First-principles data

intergranular diffusion of Sc along the Σ5 (310)[001] symmetrical tilt boundary in fcc Rh by r²SCAN (remark: this method missed its lab check) → ΔE_sub of Sc relative to the most stable Sc state there 0.00 eV, relative stability of the Sc_Rh–V_Rh pair (energy above the most stable Sc state there) 1.23 eV, relative stability of the Sc interstitial/interstitialcy (energy above the lowest-energy Sc state there) 0.91 eV